HfVO4, (001) slab, about 10 Å thick ({110} on the underlying tetragonal axes), with Se for the outermost O by HISS (remark: doubtful: this k-mesh is coarse for a metal) -> work function 6.56 eV
(100) RuIn3 surface (No. 136), 7.0 Å film by vdW-DF3-opt2 (remark: doubtful) -> work function 4.22 eV
TiTaW2 (F-43m), (110) surface, 6.7 Å film by HSE12s+SOC -> work function 4.80 eV
Sc6CN2, (100) slab, about 14 Å thick (on the ordered crystal's own axes) by DFT (r2SCAN) -> work function 2.67 eV
(010) CoNiAs surface (No. 62), 5.2 Å film by DFT (PBEsol) -> work function 4.71 eV
(110) Y3Cu4Zn2 surface (No. 12), 15.5 Å film by DFT (r2SCAN) -> work function 3.57 eV
(001) TaIrSi surface (No. 62), 7.3 Å film by TASK -> work function 4.32 eV
(001) SrN surface (No. 12), 13.3 Å film by optB88-vdW -> work function 1.86 eV